With HSE06+D3(BJ), we obtain for CsTaOI3Br (#1) a lowest Γ-point phonon frequency excluding acoustic modes (imaginary reported as negative) of 38.98 cm^-1.

With DFT-PBEsol, we obtain for SnGeSi (#12) (-2.4% biaxial strain in (100), no Poisson relaxation) a lowest Γ-point phonon frequency excluding acoustic modes (imaginary reported as negative) of 46.82 cm^-1.

Calculations on PdInNiSn2 (P3m1) with HISS yield a lowest Γ-point phonon frequency excluding acoustic modes (imaginary reported as negative) of 59.21 cm^-1.

Calculations on Fr4ZnP2 (#166) with PET-MAD-S 1.6+D3(BJ) (machine-learned potential) yield a lowest Γ-point phonon frequency excluding acoustic modes (imaginary reported as negative) of 32.08 cm^-1.